Formula & Symmetry & Case & Theory & Remark & Result \\
\hline
TiCaN2 & Pmmn & (100) slab, 9.0 Å thick & optB88-vdW & - & valence band maximum below the vacuum level 3.95 eV \\
Mo3S3SeTe2 & Cm & atomically thin sheet, 2-layer stack & HSE06+D3 & doubtful & effective mass of electrons 0.67 mₑ \\